{"formula": "HfAuZn4", "sg": "P6/mmm", "xc": "r²SCAN+D3(BJ)+SOC", "N(E) within ~0.2 eV of E_F [states/eV per atom]": 0.344}